r2SCAN+rVV10 gives intermetallic La₅Bi₃ (P6₃/mcm, #193) a formation enthalpy of -1.01 eV atom⁻¹.
r²SCAN gives intermetallic Hf₃Mo₂Pd (Cmmm, #65) a formation enthalpy of -0.28 eV atom⁻¹.
r²SCAN predicts that Zr₂Ru₅GeSi₂ (P4/mbm, #127) has a formation enthalpy of -0.73 eV atom⁻¹.
r²SCAN gives the strontium gold scandium selenide SrAuScSe₃ (Pnma, #62) a formation enthalpy of -1.58 eV atom⁻¹.
r²SCAN gives intermetallic La₄MgIr (F4̄3m, #216) a formation enthalpy of -0.43 eV atom⁻¹.
r2SCAN+rVV10 gives C₁₅H₁₁NO (P1̄, #2) a formation enthalpy of -0.08 eV atom⁻¹.
r2SCAN+rVV10 gives C₁₀H₁₀Cl₄CuN₂S (P1̄, #2) a formation enthalpy of -0.21 eV atom⁻¹.
r²SCAN predicts that Sr5VN5 (Pbcm) has a formation enthalpy of -1.08 eV atom⁻¹.
r2SCAN+rVV10 gives LiHCl₂ (Cm, #8) a formation enthalpy of -1.34 eV atom⁻¹.
r²SCAN gives intermetallic SrAg₁₀Al₂ (Fmmm, #69) a formation enthalpy of -0.12 eV atom⁻¹.
r²SCAN gives the lithium europium magnesium germanide Li₂EuMg₂Ge₂ (R3̄m, #166) a formation enthalpy of -0.51 eV atom⁻¹.
r²SCAN gives ScZnIn (P63mc) a formation enthalpy of -0.48 eV atom⁻¹.
r²SCAN predicts that intermetallic Ba₂Sr₆IrPd (Fm3̄m, #225) has a formation enthalpy of -0.20 eV atom⁻¹.
r²SCAN gives the cerium nickel silicide CeNi₄Si (Cmmm, #65) a formation enthalpy of -0.56 eV atom⁻¹.
r²SCAN predicts that intermetallic PtCu₂Zn₅ (I4/mmm, #139) has a formation enthalpy of -0.26 eV atom⁻¹.
r²SCAN gives the scandium titanium zinc carbide ScTi₂ZnC (P4/mmm, #123) a formation enthalpy of -0.53 eV atom⁻¹.
r²SCAN gives intermetallic Y₃Mg₃Au₂Ga (P6̄2m, #189) a formation enthalpy of -0.66 eV atom⁻¹.
r²SCAN gives La₂CdO₂S₂ (P4₂/nmc, #137) a formation enthalpy of -2.68 eV atom⁻¹.
r²SCAN gives the calcium cobalt gallium boride CaCo₂Ga₂B (P4/mmm, #123) a formation enthalpy of -0.34 eV atom⁻¹.
r2SCAN+rVV10 predicts that BaCuAsS₄ (I4̄, #82) has a formation enthalpy of -0.83 eV atom⁻¹.
r²SCAN predicts that AmAt₂·2H₂O (C2/c, #15) has a formation enthalpy of -1.17 eV atom⁻¹.
r²SCAN predicts that Bi2MgHfO6 (R3) has a formation enthalpy of -2.34 eV atom⁻¹.
r²SCAN predicts that intermetallic Hf₄CoPt (I422, #97) has a formation enthalpy of -0.49 eV atom⁻¹.
r2SCAN+U gives the potassium aluminum vanadium fluoride KAlVF₆ (Imma, #74) a formation enthalpy of -3.44 eV atom⁻¹.
r²SCAN gives the titanium vanadium tin carbide Ti₄V₂Sn₃C₃ (C2/c, #15) a formation enthalpy of -0.65 eV atom⁻¹.
r2SCAN+rVV10 gives the rubidium uranium plutonium telluride Rb₃U₂PuTe₆ (C2/m, #12) a formation enthalpy of -1.32 eV atom⁻¹.
r²SCAN predicts that NbCoNiPt (Pmmm) has a formation enthalpy of -0.33 eV atom⁻¹.
r²SCAN predicts that V2Ru3Si (Cmmm) has a formation enthalpy of -0.52 eV atom⁻¹.
r²SCAN gives MgNi15Ge4 (P4/mmm) a formation enthalpy of -0.20 eV atom⁻¹.
r2SCAN+rVV10 predicts that the copper plutonium sulfide Cu₂PuS₃ (P2₁/m, #11) has a formation enthalpy of -0.96 eV atom⁻¹.
r²SCAN gives NaAl(SO₄)₂ (C2/m, #12) a formation enthalpy of -2.01 eV atom⁻¹.
r²SCAN predicts that intermetallic Mg₈RhAg₂ (Immm, #71) has a formation enthalpy of -0.19 eV atom⁻¹.